First-principles data

At the r²SCAN level, tetragonal barium calcium rhodium germanide BaCaRh2Ge2 (P4mm) shows a resistivity times mean free path, ρλ (along c) of 20.84 10⁻¹⁶ Ω m².
According to r²SCAN, tetragonal intermetallic Pd2InCu3 (P4/mmm) has a resistivity times mean free path, ρλ (along c) of 14.19 10⁻¹⁶ Ω m².
At the GGA-PBEsol level, tetragonal CaIr2PSi (I4mm) (lattice parameters set to CaCo2SiP values) shows a resistivity times mean free path, ρλ (along c) of 10.87 10⁻¹⁶ Ω m².
At the r²SCAN level, tetragonal intermetallic BaAgAl (P4/nmm) shows a resistivity times mean free path, ρλ (along c) of 69.23 10⁻¹⁶ Ω m².
At the GGA-PBEsol level, trigonal intermetallic LaYCu2Ga2 (P-3m1) (lattice parameters set to LaYCu2Si2 values) shows a resistivity times mean free path, ρλ (along c) of 12.15 10⁻¹⁶ Ω m².
At the r²SCAN level, tetragonal intermetallic Al2Sc2Zr (I4/mmm) shows a resistivity times mean free path, ρλ (along c) of 21.30 10⁻¹⁶ Ω m².
According to r²SCAN, tetragonal intermetallic Mg4CuAg (P4/mmm) has a resistivity times mean free path, ρλ (along c) of 12.14 10⁻¹⁶ Ω m².
At the r²SCAN level, tetragonal B2CPd2Y (I4/mmm) shows a resistivity times mean free path, ρλ (along c) of 10.32 10⁻¹⁶ Ω m².
At the r²SCAN level, RhIr2Al3 (P4/mmm) shows a resistivity times mean free path, ρλ (along c) of 25.95 10⁻¹⁶ Ω m².
According to GGA-PBEsol, tetragonal intermetallic Ni2AuIn (P4/mmm) has a resistivity times mean free path, ρλ (along c) of 16.83 10⁻¹⁶ Ω m², a Poisson's ratio (Hill average) of 0.326, a longitudinal speed of sound in a polycrystal of 4.547 km/s, a transverse speed of sound in a polycrystal of 2.312 km/s and an elastic Debye temperature of 319.0 K.
According to r²SCAN, tetragonal zirconium titanium germanide ZrTiGe (P4/nmm) has a resistivity times mean free path, ρλ (along c) of 37.40 10⁻¹⁶ Ω m² and an energy relative to the P-62m structure of 11.73 meV/atom.
According to GGA-PBEsol, tetragonal intermetallic Sn2CuIn (P4/mmm) (lattice parameters set to Ag2CuIn values) has a resistivity times mean free path, ρλ (along c) of 6.435 10⁻¹⁶ Ω m².
According to r²SCAN, BaMgIn3 (I-4m2) has a resistivity times mean free path, ρλ (along c) of 40.52 10⁻¹⁶ Ω m².
According to r²SCAN, tetragonal intermetallic TiCuAl (P4/nmm) (lattice parameters set to VCuAl values) has a resistivity times mean free path, ρλ (along c) of 16.88 10⁻¹⁶ Ω m².
At the r²SCAN level, SrPtZn (P4/nmm) shows a resistivity times mean free path, ρλ (along c) of 75.55 10⁻¹⁶ Ω m².
At the r²SCAN level, CaRh2Ge2 (I4/mmm) shows a resistivity times mean free path, ρλ (along c) of 14.54 10⁻¹⁶ Ω m².
According to GGA-PBEsol, hexagonal intermetallic LaIr3Pt2 (P6/mmm) (lattice parameters set to LaIr3Ni2 values) has a resistivity times mean free path, ρλ (along c) of 9.449 10⁻¹⁶ Ω m².
At the r²SCAN level, tetragonal intermetallic Hf2Ir (I4/mcm) shows a resistivity times mean free path, ρλ (along c) of 16.68 10⁻¹⁶ Ω m².
At the GGA-PBEsol level, AuB3 (P-6m2) (on the lattice of IrB3) shows a resistivity times mean free path, ρλ (along c) of 23.23 10⁻¹⁶ Ω m².
At the r²SCAN level, Y2PdRh (P4/mmm) shows a resistivity times mean free path, ρλ (along c) of 10.57 10⁻¹⁶ Ω m².
At the r²SCAN level, tetragonal intermetallic AgIn2 (P4/nmm) shows a resistivity times mean free path, ρλ (along c) of 14.42 10⁻¹⁶ Ω m².
According to GGA-PBEsol, tetragonal intermetallic Au5Cu (P4/mmm) has a resistivity times mean free path, ρλ (along c) of 9.219 10⁻¹⁶ Ω m².
According to r²SCAN, tetragonal zirconium aluminum selenide ZrAlSe (P4/nmm) (lattice parameters set to ZrGaSe values) (remark: doubtful) has a resistivity times mean free path, ρλ (along c) of 39.98 10⁻¹⁶ Ω m².
At the r²SCAN level, Co2AlGa2 (P-3m1) shows a resistivity times mean free path, ρλ (along c) of 9.353 10⁻¹⁶ Ω m².
At the GGA-PBEsol level, Mo2Al (P63/mmc) shows a resistivity times mean free path, ρλ (along c) of 9.757 10⁻¹⁶ Ω m².
At the GGA-PBEsol level, CaRu2SiGe (I4mm) (on the lattice of CaCo2SiGe) shows a resistivity times mean free path, ρλ (along c) of 12.77 10⁻¹⁶ Ω m².
According to GGA-PBEsol, tetragonal intermetallic TaGa2 (P4/mmm) has a resistivity times mean free path, ρλ (along c) of 7.334 10⁻¹⁶ Ω m².
According to GGA-PBEsol, hexagonal intermetallic YAu2Ga3 (P6/mmm) (lattice parameters set to YRh2Ga3 values) (remark: doubtful) has a resistivity times mean free path, ρλ (along c) of 16.38 10⁻¹⁶ Ω m².
According to r²SCAN, tetragonal intermetallic AuPdSn (P4/nmm) (lattice parameters set to AuInSn values) (remark: doubtful: a control may not isolate what it is meant to, or may not be quite as described) has a resistivity times mean free path, ρλ (along c) of 13.01 10⁻¹⁶ Ω m².
According to r²SCAN, hexagonal intermetallic Y5Mg (P-6m2) has a resistivity times mean free path, ρλ (along c) of 21.44 10⁻¹⁶ Ω m².
According to r²SCAN, tetragonal AsCu2SiSr (I4mm) has a resistivity times mean free path, ρλ (along c) of 22.43 10⁻¹⁶ Ω m².
According to r²SCAN, tetragonal intermetallic Zr4MoPd (P4/mmm) has a resistivity times mean free path, ρλ (along c) of 13.66 10⁻¹⁶ Ω m².